Compound; Space group; Case; Functional; Remark; Result; experimental value
HfSi6C7; Imm2; -; DFT-PBEsol; -; calculated minimum direct band gap 0.776 eV; -
Ru2As3P; Pm; +1.2% biaxial strain in the (001) plane; DFT (LDA); -; calculated minimum direct band gap 0.775 eV; -
Sn3Br2I4; P-3m1; at 2 GPa; r2SCAN0; -; calculated minimum direct band gap 2.824 eV; -
RbKCl2F12; R-3; -1% biaxial strain in the (11-20) plane; DFT-r2SCAN; -; calculated minimum direct band gap 3.545 eV; -
C12H10Cl2HgN2O4; P-1; at 0.5 GPa; rVV10; -; calculated minimum direct band gap 1.974 eV; -
In2Te3; Cmc2_1; +1% biaxial strain in the (001) plane; HSE06+D3; -; calculated minimum direct band gap 1.031 eV; unstrained In2Te3 (F-43m): smallest direct gap = 1.14 eV (298 K)
La4HF3Cl8; Imm2; at 0.5 GPa; r2SCAN+rVV10; -; calculated minimum direct band gap 4.416 eV; -
C10O10Mn2; C2/c; -; DFT-HSE06; -; calculated minimum direct band gap 3.842 eV; -
elpasolite Cs2NaYBr6; Fm-3m; +1.6% biaxial strain in the (001) plane; PBE0@PBE; -; calculated minimum direct band gap 6.420 eV; -
Au2SiSe3; Cmc2_1; -; DFT-HSE06; doubtful: it relaxed to a cell whose proportions differ from the given one's by over 8%; "calculated minimum direct band gap 2.678 eV; median energy of optical transitions 6.099 eV"; -
α-Zn3P2; P42/nmc; +2.4% uniaxial strain along [001], other dimensions held; DFT-PBEsol; -; calculated minimum direct band gap 0.230 eV; unstrained Zn3P2 (tetragonal, P42/nmc): band gap = 1.5 eV (direct)
Ba4Sr3MgSn4; Pm; -; WC; doubtful: the gap is so narrow that the bands may be crossed or inverted; calculated minimum direct band gap 0.116 eV; -